Computed values

Task: estimate the r²SCAN result for Mg2Rh5AlSi2 (P4/mbm).
Answer: density of states at the Fermi level 0.24 per eV per atom

Q: What does r²SCAN give for VFeRhGa (#216)?
A: The density of states at the Fermi level is 0.37 per eV per atom.

Task: estimate the r²SCAN result for Zr4C2As (#63).
Answer: density of states at the Fermi level 0.29 per eV per atom

Q: What does r²SCAN give for LaMgPd4Ga2 (R-3m)?
A: The density of states at the Fermi level is 0.44 per eV per atom.

Task: estimate the r²SCAN+rVV10 result for AgMgSn2Te4 (#10).
Answer: density of states at the Fermi level 0.20 per eV per atom

Task: estimate the r²SCAN result for Hf2ZrRhAu2Al3 (#38).
Answer: density of states at the Fermi level 0.41 per eV per atom

Task: estimate the r²SCAN result for Ta2Nb5Cr (#55).
Answer: density of states at the Fermi level 0.96 per eV per atom

Task: estimate the r²SCAN result for Hf2NbMn3 (#38).
Answer: density of states at the Fermi level 0.87 per eV per atom

Task: estimate the r²SCAN result for Mo2Zn2Al7 (#12).
Answer: density of states at the Fermi level 0.37 per eV per atom

Task: estimate the r²SCAN result for Ca3Ir2C (#15).
Answer: density of states at the Fermi level 0.53 per eV per atom

Q: What does r²SCAN give for MnNiSb2 (#164)?
A: The density of states at the Fermi level is 0.57 per eV per atom.

Task: estimate the r²SCAN result for Sc3Ga2 (#140).
Answer: density of states at the Fermi level 0.33 per eV per atom

Task: estimate the r²SCAN result for La5AuZn4 (#123).
Answer: density of states at the Fermi level 0.89 per eV per atom

Q: What does r²SCAN give for SrCu6Zn6 (Immm)?
A: The density of states at the Fermi level is 0.33 per eV per atom.

Task: estimate the r²SCAN result for La2CoCuN (#123).
Answer: density of states at the Fermi level 0.60 per eV per atom

Task: estimate the r²SCAN result for Zn18Al11 (#8).
Answer: density of states at the Fermi level 0.29 per eV per atom